First-principles data

Q: What does r2SCAN meta-GGA give for an In atom (neighbours O at 2.07, 2.14, 2.28 and 2.29 Å; nearest metal In at 2.98 Å; 1.96 Å from the defect) with the most spin in its sphere at an O vacancy (charge +1; the missing O was bonded to 3 In and 1 Ga; nearest metals In at 2.0 Å, In at 2.2 Å, In at 2.3 Å, Ga at 2.9 Å and Zn at 3.2 Å) in amorphous InGaZnO_x (In/Ga/Zn molar ratio 3/1/2) (remark: a learned potential made the glass; this form is never the stable one in HSE06)?
A: The s-like net spin within the atom's PAW radius is 0.082 electrons, the p-electron spin moment of the atom within its PAW sphere is 0.062 electrons and the net spin of d character in the atom's projector augmented-wave sphere is 0.005 electrons.

Task: estimate the HSE06 on r2SCAN geometries result for an In atom (bonded to 5 O; 3.49 Å from the defect) at an O vacancy holding one H (charge +1; as H on metal; the missing O was bonded to 2 In, 1 Ga and 1 Zn; nearest metals In at 2.1 Å, Ga at 2.1 Å, In at 2.2 Å, Zn at 2.4 Å and Zn at 3.4 Å) in amorphous In-Ga-Zn oxide (In:Ga:Zn = 4:1:1) (remark: such values missed their lab check, which had only other elements; a learned potential made the glass).
Answer: nuclear quadrupole interaction constant C_Q(¹¹⁵In) -201 MHz

Task: estimate the scalar-relativistic ωB97M-V result for an isolated B⁰–Ti⁰ atom pair (unrestricted formalism, lowest electronic state obtained) (remark: unlike r2SCAN's).
Answer: N_α − N_β at R = 0.15 Å 1 and N_α − N_β at R = 0.2 Å 1

Task: estimate the DD-r2SCAN result for a V_Zn center in wurtzite ZnO (P6_3mc, hexagonal) (N↑ − N↓ equivalent to 1 μB at q = -1 and 0 μB at q = -2) (remark: such values missed their lab check).
Answer: PL FWHM (0 K, electron capture, initial charge -1) 0.47 eV

Q: What does r2SCAN+rVV10 give for the reaction O-H* + ZrCp(NMe2)3 → O-Zr(C5H5)(NMe2)2* + HNMe2 (first ligand exchange) on non-crystalline HfO2 with 6.7 surface OH per nm² (1.19 nm² slab cell) (remark: this method missed its lab check on barriers; a barrierless path may exist; one patch of a glass that a learned potential made; other bonds change too)?
A: The reverse barrier height with respect to the products in their adsorbed state is 0.58 eV and the overall barrier height, largest energy difference between any state and a later, higher one, counting desorption is 0.63 eV.

Task: estimate the ωB97M-V//ωB97X-D3(BJ) result for gaseous HfMeCl2 (name: dichloro(methyl)hafnium).
Answer: energy change on structural relaxation of the cation after vertical ionization -0.38 eV and ΔE_relax (anion, neutral geometry → anion geometry) -0.03 eV

Q: What does ωB97M-V//ωB97X-D3(BJ) give for gaseous Co(allyl)⁻ (anion of: (allyl)cobalt) (remark: a ground state's spin is unsure)?
A: The multiplicity of the most stable spin state is 4.

Q: What does r2SCAN meta-GGA give for an In atom (bonded to 6 O at 2.15 to 2.32 Å) in amorphous In-Ga-Zn oxide (In:Ga:Zn = 10:1:1) (defect-free, quenched sample 3) (remark: such values missed their lab check, which had only other elements; a learned potential made the glass)?
A: The nuclear quadrupole interaction constant C_Q(¹¹⁵In) is 79 MHz and the asymmetry parameter of the nuclear quadrupole interaction is 0.83.

Q: What does CCSD(T)//PBE0-D3(BJ) give for the gas-phase reaction Nb(NMe2)5 + SiH4 → NbH(NMe2)4 + SiH3(NMe2) (remark: not checked against measurements)?
A: The heat of reaction at 298 K (ΔH, negative if exothermic) is 26.7 kJ/mol.

Task: estimate the HSE06 hybrid DFT result for Co on Mg's site in MgAl2O4 spinel (Fd-3m).
Answer: shortest Co–O bond length, q = +2 1.79 Å, off-center distance of the Co dopant, charge state +2 0.00 Å, shortest Co–O bond length, q = +1 1.86 Å, off-center distance of the Co dopant, charge state +1 0.01 Å, shortest Co–O bond length, q = -1 1.91 Å and off-center distance of the Co dopant, charge state -1 0.16 Å

Q: What does HSE06 hybrid DFT give for an Ir_Si center in β-Si3N4 (μ_tot(q = -2) = 1 μB, μ_tot(q = -3) = 0 μB, q = -2 in a metastable atomic configuration) (remark: the spin is unsure)?
A: The (−2/−3) defect level above the top of the valence band is 4.21 eV and the (−2/−3) defect level below the bottom of the conduction band is 1.56 eV.

Q: What does r2SCAN+rVV10 with HSE06 band edges give for a Ti_i center in 2H-WS2 (remark: a lower state may be missing)?
A: The zero-phonon energy for hole capture at a centre of charge +1 is 0.89 eV, the Franck–Condon relaxation energy on hole trapping by the +1 charge state is 0.08 eV, the average vibrational quantum for hole capture by a center of charge +1 is 33 meV, the lower bound on the Huang–Rhys factor S for hole capture in charge state +1 is 2.4, the ΔE_b (classical, nonradiative hole capture, q = +1) is 2.03 eV and the spectral width of the emission at T = 300 K (h⁺ capture, initial q = +1) is 0.16 eV.

Q: What does PBEsol on r2SCAN geometries give for an extra Cu atom in amorphous Pd80Si20 (relaxed from the largest voids, mean over sites) (remark: not checked against measurements; a learned potential made the glass)?
A: The solution energy relative to bulk Cu is 0.31 eV.

Q: What does scalar-relativistic r2SCAN give for an isolated V⁰–Sr⁰ atom pair (putative electronic ground state)?
A: The energy of the next electron configuration found above the lowest at 2.6 Å separation is 0.30 eV.

Q: What does PBE0-D3(BJ) give for the gas-phase reaction ZnMe(CF3) → ZnMe + CF3 (remark: the same calculation in ωB97M-V missed its lab check)?
A: The bond dissociation enthalpy at 298 K is 291.6 kJ/mol and the molar reaction entropy Δ_rS_m at 298 K and 1 bar is 157 J/(mol K).

Task: estimate the HSE06 hybrid DFT result for a vacant O site with 2 additional H near the a-SiO2/a-InGaZnO4 interface (model #2) (depth in a-InGaZnO4 = 3.2 Å, relative to interface 1) (remark: one site in one model; one charge is only metastable; the glass itself may hold the carrier; the passivant doesn't stay bonded at the defect; the defect moves or rebonds away from this site; an unsure charge correction; its depth differs with its charge; this method missed its lab check).
Answer: (+4/+2) charge transition level above the VBM of amorphous InGaZnO4 2.76 eV